First-principles data

With HISS + one-dimensional multiphonon theory with HSE06 coupling, we obtain for the point defect Au_Zr in m-ZrO₂ (net magnetization 1 μB (q = 0), 0 μB (q = -1)) (remark: one charge is never the lowest (negative U); the host also self-traps holes; from an extrapolated curve; other routes probably dominate; such values missed their lab check badly, and real capture can be far faster) a direct multiphonon capture cross-section at 300 K (hole capture at charge -1) of 6e-15 cm².
With r2SCAN + one-dimensional multiphonon theory with HSE06 coupling, we obtain for C on O's site next to a vacancy of O in α-Al2O3 [R-3c] (net spin 1 μB at charge +1 and 0 μB at charge 0, in a metastable form at charge +1) (remark: other routes probably dominate; such values missed their lab check badly, and real capture can be far faster) a direct multiphonon capture cross-section at 300 K (hole capture at charge 0) of 3.3e-22 cm².
With r2SCAN + one-dimensional multiphonon theory with HSE06 coupling, we obtain for the point defect Hᵢ in magnesium oxide (MgO) [Fm-3m, No. 225] (net magnetization 0 μB (q = +1), 1 μB (q = 0)) (remark: one charge is never the lowest (negative U); one vibration describes it poorly; such values missed their lab check badly, and real capture can be far faster) a direct multiphonon capture cross-section at 300 K (hole capture at charge 0) of 7.6e-20 cm².
With r2SCAN + one-dimensional multiphonon theory with HSE06 coupling, we obtain for a nearest-neighbor O_N–V_N pair in β-Si₃N₄ (3-fold Si-coordinated N site (mean distance 1.73 Å) and 3-fold Si-coordinated N site (mean distance 1.74 Å), total magnetic moment 0 μB for q = 0 and 1 μB for q = -1, metastable configuration for q = -1) (remark: from an extrapolated curve; such values missed their lab check badly, and real capture can be far faster) a direct multiphonon capture cross-section at 300 K (electron capture at charge 0) of 1.8e-16 cm².
With DD-r2SCAN + one-dimensional multiphonon theory with HSE06 coupling, we obtain for a nearest-neighbor S_C–V_C pair in 4H-SiC [P6₃mc, No. 186] (on a hexagonal C lattice site and a quasi-cubic C lattice site, respectively, total spin moment 1 μB in the +3 charge state and 0 μB in the +2 charge state) (remark: the pair isn't bound at some charges; the repulsion is overstated; such values missed their lab check badly, and real capture can be far faster) a direct multiphonon capture cross-section at 300 K (hole capture at charge +2) of 1.9e-19 cm².
Calculations on the point defect Sb_Hf in hafnium zirconium oxide (HfZrO₄) [Pc, No. 7] (net magnetization 0 μB (q = +1), 1 μB (q = 0)) with HSE06 + one-dimensional multiphonon theory (remark: one charge is never the lowest (negative U); from an extrapolated curve; other routes probably dominate; such values missed their lab check badly, and real capture can be far faster) yield a direct multiphonon capture cross-section at 300 K (electron capture at charge +1) of 9.5e-15 cm², a direct multiphonon capture cross-section at 150 K (electron capture at charge +1) of 1.5e-14 cm², a direct multiphonon capture cross-section at 450 K (electron capture at charge +1) of 7.9e-15 cm², a direct multiphonon capture coefficient at 300 K (electron capture at charge +1) of 8.3e-08 cm³/s and an activation energy of the capture cross-section near 300 K (electron capture at charge +1) of -0.01 eV.
With r2SCAN + one-dimensional multiphonon theory with HSE06 coupling, we obtain for Al on Hf's site next to a vacancy of O in monoclinic HfO2 [P21/c] (on the O site with 4 Hf neighbours at a mean 2.20 Å, net spin 1 μB at charge 0 and 0 μB at charge -1, in a metastable form at charge 0) (remark: such values missed their lab check badly, and real capture can be far faster) a direct multiphonon capture cross-section at 300 K (electron capture at charge 0) of 9.5e-16 cm².
Calculations on a nearest-neighbor Al_Si–Ga_Si pair in diamond cubic Si (net magnetization 0 μB (q = 0), 1 μB (q = -1)) with HSE06 + one-dimensional multiphonon theory (remark: from an extrapolated curve; other routes probably dominate; such values missed their lab check badly, and real capture can be far faster) yield a direct multiphonon capture cross-section at 300 K (hole capture at charge -1) of 6.4e-15 cm², a direct multiphonon capture cross-section at 150 K (hole capture at charge -1) of 3.6e-15 cm², a direct multiphonon capture cross-section at 450 K (hole capture at charge -1) of 1.1e-14 cm², a direct multiphonon capture coefficient at 300 K (hole capture at charge -1) of 1e-07 cm³/s and an activation energy of the capture cross-section near 300 K (hole capture at charge -1) of 0.03 eV.
With DD-r2SCAN + one-dimensional multiphonon theory with HSE06 coupling, we obtain for a nearest-neighbor As_N–Nᵢ pair in wurtzite GaN (net magnetization 1 μB (q = +2), 0 μB (q = +1)) (remark: it has rearranged away from the named sites; one charge is never the lowest (negative U); the pair isn't bound at some charges; such values missed their lab check badly, and real capture can be far faster) a direct multiphonon capture cross-section at 300 K (hole capture at charge +1) of 1.5e-20 cm².
Calculations on the point defect C_O in hexagonal La₂O₃ (total magnetization (μB): 1 for q = +5, 0 for q = +4, metastable minimum for q = +5) with DD-r2SCAN + one-dimensional multiphonon theory with HSE06 coupling (remark: it has rearranged away from the named sites; one charge is never the lowest (negative U); an unsure charge correction; the host also self-traps holes; other routes probably dominate; the repulsion is overstated; such values missed their lab check badly, and real capture can be far faster) yield a direct multiphonon capture cross-section at 300 K (hole capture at charge +4) of 3.7e-22 cm².
Calculations on a nearest-neighbor Mg_Zn–Zn_Ga pair in indium gallium zinc oxide (InGaZnO₄) [P2/m, No. 10] (ordered cation arrangement, net magnetization 1 μB (q = 0), 0 μB (q = -1)) with DD-r2SCAN + one-dimensional multiphonon theory with HSE06 coupling (remark: the carrier changes its orbital on the way; other routes probably dominate; such values missed their lab check badly, and real capture can be far faster) yield a direct multiphonon capture cross-section at 300 K (electron capture at charge 0) of 6.2e-23 cm².
With HSE06 + one-dimensional multiphonon theory, we obtain for the point defect As_O in wurtzite ZnO [P6₃mc, No. 186] (net magnetization 1 μB (q = 0), 0 μB (q = -1)) (remark: other routes probably dominate; such values missed their lab check badly, and real capture can be far faster) a direct multiphonon capture cross-section at 300 K (electron capture at charge 0) of 2.3e-17 cm², a direct multiphonon capture cross-section at 150 K (electron capture at charge 0) of 3.9e-17 cm², a direct multiphonon capture cross-section at 450 K (electron capture at charge 0) of 1.6e-17 cm², a direct multiphonon capture coefficient at 300 K (electron capture at charge 0) of 5.4e-10 cm³/s and an activation energy of the capture cross-section near 300 K (electron capture at charge 0) of -0.02 eV.
With HISS + one-dimensional multiphonon theory with HSE06 coupling, we obtain for Rh on In's site in bixbyite In2O3 [Ia-3] (on the In site with 6 O neighbours at a mean 2.18 Å, net spin 1 μB at charge +1 and 0 μB at charge 0) (remark: the host also self-traps holes; such values missed their lab check badly, and real capture can be far faster) a direct multiphonon capture cross-section at 300 K (hole capture at charge 0) of 2.7e-18 cm².
With r2SCAN + one-dimensional multiphonon theory with HSE06 coupling, we obtain for N on O's site next to a vacancy of O in β-Ga2O3 [C2/m] (on the O site with 3 Ga neighbours at a mean 1.91 Å and the O site with 4 Ga neighbours at a mean 2.01 Å, net spin 0 μB at charge +1 and 1 μB at charge 0, in a metastable form at charge +1) (remark: one charge is never the lowest (negative U); one vibration describes it poorly; from an extrapolated curve; other routes probably dominate; such values missed their lab check badly, and real capture can be far faster) a direct multiphonon capture cross-section at 300 K (electron capture at charge +1) of 2e-19 cm².
Calculations on Ga on Al's site next to a vacancy of Al in wurtzite AlN [P63mc] (net spin 2 μB at charge +1 and 3 μB at charge 0) with HSE06 + one-dimensional multiphonon theory (remark: may be a broken-symmetry spin state; such values missed their lab check badly, and real capture can be far faster) yield a direct multiphonon capture cross-section at 300 K (hole capture at charge 0) of 3.7e-16 cm², a direct multiphonon capture cross-section at 150 K (hole capture at charge 0) of 4e-16 cm², a direct multiphonon capture cross-section at 450 K (hole capture at charge 0) of 4.4e-16 cm², a direct multiphonon capture coefficient at 300 K (hole capture at charge 0) of 3.5e-09 cm³/s and an activation energy of the capture cross-section near 300 K (hole capture at charge 0) of 0.01 eV.